monoclinic HfO2 (#14), pair made of substitutional magnesium on the hafnium site and an oxygen monovacancy, charge -1, spin 1/2, on the O site with 3 Hf at a mean 2.08 Å, about C1 symmetry, nucleus: O with 3 Hf at 2.05 to 2.11 Å, 2.11 Å from the atom with the most spin by HSE06 -> p contribution to the site's PAW-sphere spin magnetisation 0.008 electrons
alpha-quartz SiO2 (#154), pair made of substitutional arsenic on the silicon site and substitutional carbon on the silicon site, charge 0, spin 1/2, about C1 symmetry, nucleus: O with 1 Si at 1.62 Å and 1 As at 1.73 Å, 1.73 Å from the atom with the most spin, the lower in isotropic coupling's size of 2 such by HSE06 (remark: this charge is never the stable one) -> p contribution to the site's PAW-sphere spin magnetisation 0.029 electrons
corundum (Al2O3), copper in an interstitial position, charge 0, spin 1/2, about C1 symmetry, nucleus: O with 4 Al at 1.89 to 2.03 Å and 1 Cu at 2.33 Å, 3.7 Å from the atom with the most spin by HSE06 (remark: this charge is never the stable one) -> p contribution to the site's PAW-sphere spin magnetisation 0.006 electrons
beta-Si3N4 (P63/m), C on N's site next to C on Si's site, charge +2, spin 1/2, on the N site with 3 Si at a mean 1.73 Å, about Cs symmetry, nucleus: N with 1 C at 1.44 Å and 2 Si at 1.74 Å, 1.44 Å from the atom with the most spin by HSE06 -> p contribution to the site's PAW-sphere spin magnetisation 0.010 electrons
gallium nitride (GaN), titanium in an interstitial position, charge +2, spin 1, about C3v symmetry, nucleus: N with 4 Ga at 1.98 to 2.02 Å and 1 Ti at 2.34 Å, 2.34 Å from the atom with the most spin, mean of 3 alike by HSE06 -> p contribution to the site's PAW-sphere spin magnetisation 0.019 electrons